Simulation summary

r2SCAN+rVV10 run on Cl-Si(100) surface (2×1, 1 Cl on each dimer atom), etch step (*O)2(*SiCl)SiCl + HCl(g) → (*O)(*SiCl)SiCl2 + *OH (HCl breaking the Si-O back bond; O inserted in two of its back bonds), simulation box with 1.18 nm² in-plane area finished: Si–Cl distance of the newly created bond at the product geometry = 2.06 angstrom, O–H distance of the newly created bond at the product geometry = 0.97 angstrom
r2SCAN+rVV10 run on α-quartz SiO2(0001) with a silanol number of 9.7 OH/nm² (all geminal), etch step (*O)2SiF2 + HCl(g) + NH3(g) → (*O)SiClF2 + *OH + NH3(g) (HCl breaking the Si-O back bond, with NH3 as the proton's relay), simulation box with 1.44 nm² in-plane area finished: Si–Cl distance of the newly created bond at the product geometry = 2.00 angstrom, O–H distance of the newly created bond at the product geometry = 0.97 angstrom